Calculated properties

## OH-terminated amorphous SiO$_2$ (4.1 OH nm⁻²), reaction [C2H3O2]* + HfCp2Me2 → Me* + [C2H3O2]Hf(C5H5)2Me (HfCp2Me2 = bis(cyclopentadienyl)dimethylhafnium) at a full inhibitor layer of acetic acid (bound by AcOH + OH* → C2H3O2* + H2O; 3.4 per nm²), less one molecule per cell,, 1.45 nm² cell, gas at 10 Pa
transition-state theory on optB88-vdW//r²SCAN+rVV10 results
remark: not checked against measurements; from a constrained structure, not a true saddle; one patch of a glass that a learned potential made; the slab has a lower form; the true top may be higher; with estimated vibrations
log10 of the net rate per site in s⁻¹, ignoring competing reactions (150 °C): -12.3
log10 of the net rate per site in s⁻¹, ignoring competing reactions (250 °C): -10.3
log10 of the net rate per site in s⁻¹, ignoring competing reactions (350 °C): -8.9